formula, space group, case, theory, remark, result
Na2ZrMoO6, R3, -, SCAN, doubtful, hole effective mass (harmonic mean over directions) 3.917 mₑ
GaAlAsBi, "I212121, orthorhombic", -, r2SCAN, doubtful: the gap is so narrow that the bands may be inverted, hole effective mass (harmonic mean over directions) 0.056 mₑ
CrMo3O12, Pm, -, rVV10, -, hole effective mass (harmonic mean over directions) 1.838 mₑ
CaMgPCl, R3m, -, GLLB-SC, doubtful, hole effective mass (harmonic mean over directions) 0.630 mₑ
thortveitite-type Sc2Si2O7, -, -, PBE, doubtful, hole effective mass (harmonic mean over directions) 3.247 mₑ
HfSSe, -, "freestanding sheet, uniaxial Δa/a0 = +1.6%, with a the shortest lattice vector", PBE, -, hole effective mass (harmonic mean over directions) 0.198 mₑ; E_strain 2.276 meV per atom; uniaxial stress (tension positive) 1.137 N/m
NaSr3BiO6, R-3c, +1.2% uniaxial strain along [1-100], PBE, doubtful, hole effective mass (harmonic mean over directions) 2.427 mₑ
ordered Ge0.5Si2.5N4, "Pm, monoclinic", "biaxial ε∥ = -1.2%, (010) plane", PBEsol, -, hole effective mass (harmonic mean over directions) 1.027 mₑ; direction-averaged in-plane stress σip (positive for tension) -6.353 GPa
GeSi6, "R3m, rhombohedral", "ε_biax = +2% in the (0001) plane, all other strains zero", PBEsol, -, hole effective mass (harmonic mean over directions) 0.206 mₑ; E_strain 11.38 meV per atom; direction-averaged in-plane stress σip (positive for tension) 4.257 GPa
ScGaMgO4, "R3m, rhombohedral", -, PBE, doubtful, hole effective mass (harmonic mean over directions) 1.508 mₑ
CO2, "P6222, hexagonal", -, PBEsol, doubtful, hole effective mass (harmonic mean over directions) 1.731 mₑ
TiSiC2, P3m1, -, optB88-vdW, doubtful, hole effective mass (harmonic mean over directions) 0.711 mₑ
InAl3Sb4, Amm2, +2% uniaxial strain along [001], PBE, -, hole effective mass (harmonic mean over directions) 0.100 mₑ; E_strain 1.917 meV per atom; σ_uniaxial (tensile > 0) 1.002 GPa
ordered WS1.25Se0.75, "Pm, monoclinic", "ε_biax = +3% in the (001) plane, all other strains zero", SCAN, -, hole effective mass (harmonic mean over directions) 0.675 mₑ
TlGeI3, "R3m, rhombohedral", -, r2SCAN, -, hole effective mass (harmonic mean over directions) 0.188 mₑ
ordered AlSe0.5S0.5, "R3m, rhombohedral", -, PBE+D3(BJ), -, hole effective mass (harmonic mean over directions) 0.514 mₑ
Ga2Se3, P6122, -, r2SCAN, -, hole effective mass (harmonic mean over directions) 0.634 mₑ
MgCdZn4O6, "P2/m, monoclinic", "biaxial ε∥ = +0.8%, (001) plane", mBJ, doubtful, hole effective mass (harmonic mean over directions) 0.895 mₑ
BPO4, "P1, triclinic", -, PBEsol, doubtful, hole effective mass (harmonic mean over directions) 4.710 mₑ
LiYPCl, R3m, "+2.25% biaxial strain in the (0001) plane, other dimensions held", LDA, -, hole effective mass (harmonic mean over directions) 2.112 mₑ
Ba2ScTaO6, "P4/mmm, tetragonal", "biaxial ε∥ = -1.2%, (001) plane", PBEsol, doubtful, hole effective mass (harmonic mean over directions) 1.613 mₑ
ZrSi5N8, "I-4, tetragonal", -, r2SCAN, doubtful, hole effective mass (harmonic mean over directions) 2.268 mₑ
MgHfTiO5, "Amm2, orthorhombic", -, PBEsol, -, hole effective mass (harmonic mean over directions) 3.008 mₑ
Sc3InAl2N6, "Cm, monoclinic", "ε_biax = +1.5% in the (001) plane, all other strains zero", PBE, doubtful, hole effective mass (harmonic mean over directions) 0.625 mₑ
AlNbO4, "P21/c, monoclinic", at p = 3 GPa, PBEsol, -, hole effective mass (harmonic mean over directions) 1.603 mₑ
YIn2N3, "Immm, orthorhombic", -, WC, -, hole effective mass (harmonic mean over directions) 0.448 mₑ
Al3GaS6, R3, -, WC, -, hole effective mass (harmonic mean over directions) 0.662 mₑ
GeSi2N4, "Pm, monoclinic", at p = 10 GPa, revPBE+D3, -, hole effective mass (harmonic mean over directions) 1.111 mₑ
AlPO4, "P63mc, hexagonal", "biaxial ε∥ = +2.4%, (0001) plane", PBE+D3(BJ), doubtful, hole effective mass (harmonic mean over directions) 1.801 mₑ
ordered InGa0.5Al0.5O3, "P-6m2, hexagonal", "biaxial ε∥ = +1%, (11-20) plane", LDA, doubtful, hole effective mass (harmonic mean over directions) 1.857 mₑ
WSSe, "P-6m2, hexagonal", "ε_biax = +2% in the (0001) plane, all other strains zero", LDA, -, hole effective mass (harmonic mean over directions) 0.656 mₑ
BaSrO2, R-3m, -4.5% biaxial strain in the (0001) plane, PBE, doubtful, hole effective mass (harmonic mean over directions) 1.051 mₑ